Computed values

## a free-standing (001) film of 6 cation layers cut from monoclinic (P21/c) HfO2, 2×1 cell, bare, doped with 1 Zr for Hf per 53 Å² cell, dopants in the middle layers
one-shot HSE06 on r2SCAN+rVV10 orbitals and geometries results
remark: not checked against measurements
solution energy (taking up monoclinic ZrO2 and giving off monoclinic HfO2): -0.001 eV per Zr

## substrate-free TiO2 film (tetragonal rutile, P42/mnm) with (110) orientation and 6 layers of cations, 2×1 lateral cell (38 Å²), no adsorbates, 1 substitutional Zr at Ti sites, dopants in the subsurface cation layer
r2SCAN+rVV10 results
remark: not checked against measurements
solution energy (taking up monoclinic ZrO2 and giving off rutile TiO2): 0.655 eV per Zr
change on doping in the vacuum-level step (face near the dopants minus far face): 0.23 eV